DFT results

| Formula | Symmetry | System | measured | Theory | Surface energy [J/m^2] |
|---|---|---|---|---|---|
| Zn2SeTe(11-20) surface | P3m1, trigonal | 8.4 Å slab | - | PBE | 0.2 |
| hexagonal close-packed aluminum(0001) surface | - | 9.4 Å slab | Al (Fm-3m): mean surface energy = 0.98 J/m² | PBE | 0.8 |